Computed values

Calculations on cubic Bi1 Li1 Pt1 (F-43m, #216) (type: PbFCl) with a second structure type yield a change in volume ΔV/V_0 upon adopting the PbFCl prototype structure of -11 % and a DFT energy gap difference (PbFCl-type minus starting phase) of 0.00 eV.